First-principles data

| Compound | Case | Theory | Remark | Core-level In 3d binding-energy shift (relative to its element's mean in the defect-free film) [eV] |
|---|---|---|---|---|
| amorphous In-Ga oxide (In:Ga = 1:1) | In atom (neighbours O at 2.09, 2.12, 2.19 and 2.21 Å; H at 1.86 Å; nearest metal In at 3.33 Å; 1.86 Å from the defect) at an O vacancy holding one H (charge -1; as H on metal; the missing O was bonded to 4 In; nearest metals In at 2.0 Å, In at 2.1 Å, In at 2.3 Å, In at 2.4 Å and In at 3.8 Å) | r2SCAN ΔSCF | not checked against measurements; a learned potential made the glass; it may ionize in a larger cell; metals trap two of the electrons, and in HSE06 such forms are almost never as stable as charge +1; without the cell's charged background, about 0.2 eV higher per unit of positive charge | -0.06 |
| In-Ga-Zn oxide (amorphous, 3:2:1 metal atomic ratio) | In atom (with a share of the trapped electrons; neighbours O at 2.10, 2.20 and 2.21 Å; nearest metal Ga at 2.74 Å; 2.1 Å from the defect) at an O vacancy holding one H (charge -1; as H on metal; the missing O was bonded to 2 In and 2 Ga; nearest metals Ga at 1.6 Å, In at 2.1 Å, Ga at 2.2 Å, In at 2.8 Å and Zn at 3.4 Å) | LAK ΔSCF on r2SCAN geometries | not checked against measurements; a learned potential made the glass; it may ionize in a larger cell; metals trap two of the electrons, and in HSE06 such forms are almost never as stable as charge +1; without the cell's charged background, about 0.2 eV higher per unit of positive charge | -0.37 |